Calculated properties

* low-density amorphous InGaZnO4 (5.53 g/cm³), H atom (neighbours Zn at 1.60 Å (which has 3 O), Zn at 2.04 Å (5 O); nearest O at 2.55 and 2.73 Å) at interstitial H (charge -1; as H on metal; nearest metals Zn at 1.6 Å, Zn at 2.0 Å, Zn at 2.6 Å, Ga at 3.1 Å and Ga at 3.2 Å): LAK on r²SCAN geometries (remark: such values missed their lab check, which had only other elements; a learned potential made the glass; usually not the lowest form at this charge) ²H NMR quadrupolar coupling parameter C_Q 0.057 MHz, EFG asymmetry parameter η 0.28